crystal; symmetry; system; functional; r_min(Cl–Hf), charge state q = -1 [Å]; Cl dopant offset from the lattice site at q = -1 [Å]
tetragonal HfSiO4; I41/amd; Cl replacing O; r2SCAN; 2.37; 0.23